Computed values

Compound & Case & Theory & Remark & ω$_{harm}$ [cm-1] \\
\hline
SiO$_{2}$(101) (α-cristobalite, 4.9 single silanols/nm²) & loss peak (mostly the O-H stretch of OH bonded to Ru and Si) in the infrared difference spectrum (after less before, reacting groups only, field normal to the surface, 20 cm-1 line width) of the step O-Ru(C5H5)* + H2O + H2O → O-Ru(OH)* + CpH + H2O (earlier: RuCp2 binds at O-H and loses Cp as CpH), 1.6 nm² supercell & r2SCAN+rVV10 & such values missed their lab check in r2SCAN+rVV10; the product may have lower forms & 3788 \\